Within r2SCAN+U, Mn<sub>3</sub>Sn(PO<sub>4</sub>)<sub>6</sub> [P1] is found to have a separation of the two highest valence bands in the VBM spin channel of 0.01 eV.
Ca<sub>3</sub>Au<sub>2</sub>Pb<sub>3</sub> [P-62m] was studied in r2SCAN, where its CIELAB lightness L* equals 85, its CIELAB a* (+ red, − green) equals 5, its CIELAB b* equals 13 and its C*<sub>ab</sub> equals 14.